crystal  symmetry  case  functional  remark  result
the gas-phase ion-pair formation e⁻ + Mo(CO)5(NMe3) → Mo(CO)5⁻ + NMe3⁺ + e⁻  -  -  PBE0-D3(BJ)//ωB97X-D3(BJ)  not checked against measurements  thermochemical threshold at 0 K 6.86 eV
third transition state in the aqueous cleavage of the Si-P bond of SiH2(OH)-PH2 (a cluster model of phosphorus-doped silicon) by water (helped by NH3)  -  3 further explicit waters, etchant at 1 mol/L, associative path; at this point: H transfer  B3LYP-D4/C-PCM  -  d(Si–P) for the bond to the leaving group 4.009 Å; absolute value of the imaginary frequency 1207 cm⁻¹
gaseous Ge(CH2Ph)Cl3  -  name: (benzyl)trichlorogermane  G0W0@ωB97X-D3(BJ)//ωB97X-D3(BJ)  -  E$_{B}$ of occupied level 13 (numbered from the HOMO, degenerate levels grouped) 17.8 eV; E$_{B}$ of occupied level 14 (numbered from the HOMO, degenerate levels grouped) 19.5 eV; E$_{B}$ of occupied level 15 (numbered from the HOMO, degenerate levels grouped) 20.0 eV
AlRh  Pm$\bar{3}$m, No. 221  vacancy-mediated migration of calcium, replacing aluminum, with an aluminum-site vacancy as its partner  r²SCAN  not checked against measurements; an upper bound; activation energies built on it missed their lab check  3D migration barrier 2.02 eV; highest transition-state energy among the impurity hops, referenced to the ground-state impurity–vacancy complex 1.36 eV
dissociation of adsorbed HN(CH$_{3}$)$_{2}$ into adsorbed N(CH$_{3}$)$_{2}$ and H on Mo/Si-terminated tetragonal MoSi$_{2}$(110)  -  -  harmonic transition-state theory on rev-vdW-DF2  this method missed its lab check on barriers  log10 k$_{fwd}$ (s⁻¹) at 200 °C 1.7; log10 k$_{fwd}$ (s⁻¹) at 300 °C 3.8; log10 k$_{fwd}$ (s⁻¹) at 400 °C 5.3; log10 of the reverse reaction rate per site in s⁻¹ at unit coverages and 300 °C 3.5; log10 of the reaction probability per gas-surface collision at 300 °C -2.0
alpha-Al$_{2}$O$_{3}$  R$\bar{3}$c, No. 167  pair made of hafnium at the aluminum position and an interstitial hydrogen atom, net spin moment: 1 μB for charge +1, 0 μB for charge 0  HISS + one-dimensional multiphonon theory with HSE06 coupling  one charge is never the lowest (negative U); such values missed their lab check badly, and real capture can be far faster  hole-capture cross section of the 0 charge state at 300 K, direct multiphonon process 2.7e-19 cm²
Y/V co-doped tetragonal ZrO$_{2}$ (P42/nmc) with 6.25% Y and 6.25% V on the cation sites  -  zero stress, one Zr$_{28}$Y$_{2}$V$_{2}$O$_{64}$ special quasirandom structure (SQS)  LDA  the same calculation in r2SCAN+rVV10 missed its lab check  mean static dielectric constant at fixed strain 34.4; lowest principal static κ at fixed strain 29.4; middle principal static relative permittivity at fixed strain 30.3; largest principal static ε$_{r}$ at constant strain 43.4
adsorbate-free Cu (111) facet  -  C atom (in a molecule with no bond to the surface; bonded to 2 H and 2 C) of intact adsorbed Si(nPr)Cl3, surface concentration Γ = 1.14 nm⁻²  PBEsol ΔSCF on r2SCAN+rVV10 geometries  its lab check passed, but had no case like this; at best metastable, as a reacted form is lower  BE(C 1s) relative to the Fermi edge with single-line experimental calibration 284.93 eV